First-principles data

Formula; Case; Functional; Remark; Result
zinc-blende-type ZnO alloyed with Be at a cation fraction of 4.17%; zero pressure, one Zn46Be2O48 SQS; LDA; not checked against measurements; a-axis lattice parameter 4.458 angstrom
Li/P co-substituted wurtzite AlN with cation-site fractions of 12.5% Li and 12.5% P; zero pressure, one Al36Li6P6N48 SQS; LDA; not checked against measurements; "a-axis lattice parameter 3.077 angstrom; c-axis length 4.904 angstrom"